Simulation summary

1. Ti3HCl5 (P31m): rev-vdW-DF2 V/N 19.0 Å^3/atom